We ran r2SCAN+rVV10 on HfO2:Ba (Pca2₁, 6.25% cation-site substitution, 3.12% of O sites vacant for charge balance) ((111) film with ε_xx = ε_yy = +2% in the film plane, one quasirandom Hf30Ba2O62 supercell, monodomain, index 1 for the long axis, index 3 for the polarization direction relative to fluorite) and found that its elastic constant C33 without internal-strain relaxation is 430 GPa.